Calculated properties

PBEsol+D3 gives tetragonal ordered Al0.5Ga0.5P (space group P-4m2, #115) an atomic volume of 20 Å³ per atom.
GGA-PBEsol gives monoclinic Zr4Nb2CN5 (space group Pm, #6) (+1% (100) biaxial strain) a distance from Nb to its farthest first-shell neighbor of 2.292 Å and a lattice strain perpendicular to the (100) planes of -0.773 %.